Calculations on the reaction [C8H18O3P]H* + HfCl4 → [C8H18O3P]HfCl3* + HCl at a full inhibitor layer of octylphosphonic acid (bound by OctPO3H2 → PC8H18O3* + ½ H2; 5.4 per nm²) on bare W(110) slab (1.48 nm² supercell) with optB88-vdW//r²SCAN+rVV10 (remark: not checked against measurements; from a constrained structure, not a true saddle) yield a transition-state energy relative to the separated reactants of 3.93 eV and an activation barrier from the adsorbed state of 4.58 eV.